α-cristobalite SiO2(101) with 2.4 OSiMe3 and 2.4 OH per nm², band of the O-H stretch of OH bonded to Si (one mode per cell) at the reacting site before the step O-H* + SiMe3(NMe2) → O-SiMe3* + HNMe2, 1.6 nm² cell by GGA-PBEsol (remark: one of several forms of this termination) → mean length of the stretching bonds 0.973 Å